Simulation summary

crystal	symmetry	case	theory	remark	energy of substitution [eV]
MgO2	Pa-3	Li substituting for Mg, 1 in 16	HSE06 hybrid DFT	doubtful: it includes the strain energy of another functional's geometry	4.1
AuGaSc	P-6m2	Si substitutional on Ga, sublattice concentration 1/12	r2SCAN meta-GGA	-	0.1
AgCa2In	Fm-3m	Au substitutional on Ag, sublattice concentration 1/8	DFT (PBEsol)	-	-0.8
HfN3Y2	I4/mmm	La substitutional on Y, sublattice concentration 1/10	optB88-vdW	doubtful: it includes the strain energy of another functional's geometry	1.9
Nb2TaW5	I4/mmm	Sc substitutional on Ta, sublattice concentration 1/4	HSE06 hybrid DFT	-	1.8
Bi4PdRh	P4/mmm	Pb substitutional on Bi, sublattice concentration 1/16	r2SCAN+rVV10+SOC	doubtful: it includes the strain energy of another functional's geometry	0.1
ScTl2BiS4	P2/m	Cd substituting for Bi, 1 in 4	r2SCAN meta-GGA	-	0.2
Mo5Ta3	I4mm	vanadium substitutional on Ta (next to 8 Mo and 6 Ta), sublattice concentration 1/12	r2SCAN meta-GGA	-	0.3
Ga3In2NiY3	P31m	Zn substitutional on Ga, sublattice concentration 1/9	DFT (PBEsol)	-	0.3
ordered Hg0.25Zn0.75Se	P3m1	Li substitutional on Hg, sublattice concentration 1/4	r2SCAN meta-GGA	-	-1.5
Y3GaN	R-3m	Si substituting for Ga, 1 in 7	PET-OMAD-S (machine-learned potential)	-	0.1
Sb2Se2Te	R3m	Ta substitutional on Sb (next to 6 Se), sublattice concentration 1/14	r2SCAN+rVV10	-	-0.2
Ag2I4Mn	P-42m	Ga substitutional on Mn, sublattice concentration 1/4	MACE-MPA-0 (machine-learned potential)	doubtful: it includes the strain energy of another functional's geometry	0.4
In2NiPd9	P4/mmm	Cu substitutional on Pd (site 3 of 4), sublattice concentration 1/18	r2SCAN meta-GGA	doubtful: it includes the strain energy of another functional's geometry	0.2
YCoC	P42/mmc	B substituting for C, 1 in 8	r2SCAN meta-GGA	-	0.8
Mn5Si3-type Si3Y5	-	Na substitutional on Si, sublattice concentration 1/12	PET-OMAD-S (machine-learned potential)	-	3.6